Computed values

We ran r2SCAN on monoclinic SnAg<sub>2</sub>SbTe<sub>4</sub> (space group P2/m, no. 10) and found that its a is 7.403 Å, its b is 4.301 Å, its unit-cell parameter c is 7.470 Å, its crystallographic density D<sub>x</sub> is 7.164 g/cm^3, its ⟨d<sub>NN</sub>⟩ is 3.012 Å and its β (conventional cell) is 109.6 °.
When Cs2K4I5Br (space group Amm2) is calculated with HSE06, the a is 7.400 Å, the b is 7.400 Å, the unit-cell parameter c is 21.82 Å, the crystallographic density D<sub>x</sub> is 3.159 g/cm^3, the ⟨d<sub>NN</sub>⟩ is 3.514 Å and the minimum first-shell distance around K is 3.299 Å.